First-principles data

Mg3Al2N4 (space group C2/c)
functional: SevenNet-0 (machine-learned potential)
volume per atom: 11.1 Å³/atom

Ge3N4 (germanium(IV) nitride) (space group I-43d), -2.4% strain applied along the [110] axis
functional: HSE06@PBE
theoretical minimum direct band gap: 3.374 eV

Ba2SeS (space group P4/mmm), +3.6% biaxial strain in the (001) plane
functional: PBE
lowest ω_opt(Γ) (< 0 if imaginary): 50.29 cm⁻¹

Zr2WMo3N6 (space group P3m1)
functional: PET-OMat-S (machine-learned potential)
stiffness matrix element C44: 238.1 GPa
Hill-averaged Poisson ratio: 0.231
aggregate compressional wave velocity VP: 7.624 km/s
transverse elastic wave velocity in the polycrystal: 4.510 km/s
θD from elastic constants: 673.0 K